Simulation summary

r²SCAN-D4//PBE0-D3(BJ) gives the gas-phase reaction Ru(C2H5)Cp(CO)2 → RuHCp(CO)2 + C2H4 (remark: the same calculation in ωB97M-V missed its lab check on main-group barriers; a bond opens before this saddle, over an unknown barrier) an Eyring activation enthalpy at 298 K (single step) of 194.1 kJ/mol.
transition-state theory on r²SCAN+rVV10 gives the reaction [CH3S]* + HfCp(NMe2)3 → NMe2* + [CH3S]Hf(C5H5)(NMe2)2 (HfCp(NMe2)3 = (cyclopentadienyl)tris(dimethylamido)hafnium) at a full inhibitor layer of methanethiol (bound by MeSH → CH3S* + ½ H2; 8.1 per nm²) on bare W(110) (1.48 nm² cell, gas at 10 Pa) (remark: not checked against measurements; from a constrained structure, not a true saddle; the final products' energy is unknown; with estimated vibrations) a log10 of the site-normalized net reaction rate in s⁻¹ at 150 °C, with competing channels neglected of -67.6, a log10 of the site-normalized net reaction rate in s⁻¹ at 250 °C, with competing channels neglected of -56.1 and a log10 of the site-normalized net reaction rate in s⁻¹ at 350 °C, with competing channels neglected of -48.2.
r²SCAN+rVV10 predicts that 3-atom Pt cluster on H-covered Si(100)-(2×1), each dimer atom bearing one H (most stable isomer identified, with any surface reaction) (remark: this method missed its lab check; may include a change of the surface itself; it reacts with the surface, and a lower structure may well be missing) has a binding energy per atom relative to isolated adatoms (positive = bound) of 0.62 eV, an excess energy per atom relative to the bulk metal of 0.45 eV and a per-atom atomisation energy of the adsorbed cluster into gas-phase atoms, leaving the clean slab of 5.66 eV.
rev-vdW-DF2//r²SCAN+rVV10 predicts that the reaction O(surface) + Br2(g) → 2 Br(surface) + 1/2 O2(g) on initially bare anatase TiO2(101), after replacing 2.6 O per nm² by 2 Br each (1.16 nm² cell) (remark: not checked against measurements) has a mean ΔE_rxn from zero up to this coverage of 0.59 eV.